La8Ru3Pt2 (P-1), neutral Pt-on-La antisite (site 2 of 4), 26-atom cell; r2SCAN+SOC; density of electronic states g(E) within roughly 0.4 eV on either side of the Fermi level: 0.620 states/eV per atom